SiH2I2 adsorbed on Ni/Si-terminated NiSi(111) precovered with 5.2 I per nm², 1.16 nm² cell by RPBE//rev-vdW-DF2 (remark: the same calculation in rev-vdW-DF2 missed its lab check on clean surfaces; it may split as it lands; an adsorbed state may be short-lived; it binds differently on the clean surface) → change in adsorption energy relative to the clean surface (positive = weaker binding) 0.07 eV
AlH3(N(CH3)3) on Mo(110) with 8.0 Cl nm⁻² preadsorbed, 1.12 nm² cell by optB88-vdW//rev-vdW-DF2 (remark: the same calculation in rev-vdW-DF2 missed its lab check on clean surfaces; the layer rearranges into a higher form than its reference, and a lower one may exist; it may split as it lands; an adsorbed state may be short-lived) → change in adsorption energy relative to the clean surface (positive = weaker binding) 1.68 eV
Ru(CH2CHCH2)2(cod) adsorbed on Ru(0001) precovered with 1.9 CH2CHCH2 per nm², 1.59 nm² cell, cod: 1,5-cyclooctadiene by r²SCAN+rVV10//rev-vdW-DF2 (remark: the same calculation in rev-vdW-DF2 missed its lab check on clean surfaces; it may split as it lands) → change in adsorption energy relative to the clean surface (positive = weaker binding) 0.27 eV
HF adsorbed on F-precovered (8.9 nm⁻²) Si-terminated Mo3Si(110), 1.35 nm² cell by RPBE//rev-vdW-DF2 (remark: the same calculation in rev-vdW-DF2 missed its lab check on clean surfaces; the surface itself rearranges; it binds differently on the clean surface) → change in adsorption energy relative to the clean surface (positive = weaker binding) -0.38 eV
adsorbed CH2CH2OH on Rh(111) bearing 1.3 preadsorbed 1,1,1,5,5,5-hexafluoroacetylacetonate (hfac) groups per nm², 1.57 nm² cell, hfac: hexafluoroacetylacetonate by optB88-vdW//rev-vdW-DF2 (remark: the same calculation in rev-vdW-DF2 missed its lab check on clean surfaces; the clean surface's cell may differ in width) → change in adsorption energy relative to the clean surface (positive = weaker binding) -0.42 eV
OH adsorbed on the (111) face of iridium with an existing adlayer of 1.2 EtCp/nm², 1.61 nm² cell by RPBE//rev-vdW-DF2 (remark: the same calculation in rev-vdW-DF2 missed its lab check on clean surfaces; the clean surface's cell may differ in width) → change in adsorption energy relative to the clean surface (positive = weaker binding) -0.10 eV
AlCl3 adsorbed on Al-terminated θ-CuAl2(001) precovered with 2.2 acac per nm², 1.83 nm² cell, acac: acetylacetonate by r²SCAN+rVV10//rev-vdW-DF2 (remark: the same calculation in rev-vdW-DF2 missed its lab check on clean surfaces; the surface itself rearranges; the layer rearranges into a lower form than its reference; the clean surface's cell may differ in width) → change in adsorption energy relative to the clean surface (positive = weaker binding) 0.05 eV
SiH2I2 adsorbed on Si-terminated TaSi2(10-12) precovered with 7.9 Br per nm², 1.53 nm² cell by rev-vdW-DF2 (remark: this method missed its lab check on clean surfaces; the surface itself rearranges; an adsorbed state may be short-lived; it may split as it lands; the layer has a lower arrangement that the search missed; may include a further rebuilding of the surface; it binds differently on the clean surface) → change in adsorption energy relative to the clean surface (positive = weaker binding) 0.72 eV
SiH4* on Co/Si-terminated CoSi(100) precovered with 4.3 PF3/nm², 1.17 nm² cell by RPBE//rev-vdW-DF2 (remark: the same calculation in rev-vdW-DF2 missed its lab check on clean surfaces; it may split as it lands) → change in adsorption energy relative to the clean surface (positive = weaker binding) 0.30 eV
adsorbed AlI3 on Al3Sc(111) (mixed Al/Sc termination, Cl precoverage 8.6 nm⁻²), 1.16 nm² cell by rev-vdW-DF2 (remark: this method missed its lab check on clean surfaces; it binds differently on the clean surface) → change in adsorption energy relative to the clean surface (positive = weaker binding) 1.80 eV
CH3 adsorbed on Al-terminated RuAl(100) precovered with 2.5 Me-amd per nm², 1.61 nm² cell, Me-amd: N,N'-dimethylacetamidinate by r²SCAN+rVV10//rev-vdW-DF2 (remark: the same calculation in rev-vdW-DF2 missed its lab check on clean surfaces; the clean surface's cell may differ in width) → change in adsorption energy relative to the clean surface (positive = weaker binding) -0.08 eV
SiH3SiH2 adsorbed on Ni-terminated δ-Ni2Si(100) (axes b < a < c) precovered with 5.7 Cl per nm², 1.05 nm² cell by optB88-vdW//rev-vdW-DF2 (remark: the same calculation in rev-vdW-DF2 missed its lab check on clean surfaces; the layer rearranges into a higher form than its reference, and a lower one may exist; an adsorbate has partly split; a bond is so stretched that an adsorbate may be little more than its pieces) → change in adsorption energy relative to the clean surface (positive = weaker binding) 1.05 eV